First-principles data

rMS-RPBEl run on CaCdH₂O₂F₂ (Pm) finished: enthalpy of mixing ΔH_mix from the Pmn21 end members CaHOF and CdHOF = -1.543 meV atom⁻¹